| formula | symmetry | system | lab value | functional | remark | result |
|---|---|---|---|---|---|---|
| monoclinic CsCdInP2 | C2/m, monoclinic | - | - | rev-vdW-DF2 | - | hole mass (harmonic mean over directions) 0.753 m_e |
| NiAs-type TiSe | P63/mmc | - | - | HISS | doubtful: the k-mesh, or the interpolation on it, may be too coarse | density of states within about 0.4 eV of the Fermi level 0.385 states/eV per atom |
| monoclinic Ge4Si | C2/m, monoclinic | - | - | r2SCAN | - | lattice constant a 13.18 Å; lattice constant b 3.977 Å; lattice constant c 9.735 Å |
| full-Heusler YPd2Sn | - | - | band gap 0 eV (D0_3 (BiF3 type), a metal, no gap) | HISS | - | calculated band gap 0.00 eV |
| trigonal NbW3S7Te | P3m1, trigonal | - | - | r²SCAN+SOC | - | density of states within about 0.4 eV of the Fermi level 0.219 states/eV per atom |
| trigonal W2SSeTe2 | P3m1, trigonal | neutral W vacancy (VW) (next to 3 S and 3 Se), 24-atom cell | - | r2SCAN | doubtful: the moment doesn't fit the electron count, so bands are partly filled on this k-mesh | net spin moment of the cell 0.554 μB; largest spin moment on one atom 0.056 μB |
| tetragonal Ga2Sn2Bi | P4/mbm, tetragonal | - | - | r²SCAN+SOC | - | energy of formation 0.18 eV per atom |
| (010) monoclinic TiCoNi4Al4 surface | Cm, monoclinic | 4.1 Å film | - | mBEEF | - | density of states within about 0.2 eV of the Fermi level 0.701 states/eV per atom |